Calculated properties

Task: estimate the DFT-r2SCAN result for SrGeSe2 [Pmc21].
Answer: theoretical density 5.01 g/cm^3, signed distance to the hull of all other phases (positive above) 50 meV atom⁻¹ and cohesion energy 3.96 eV atom⁻¹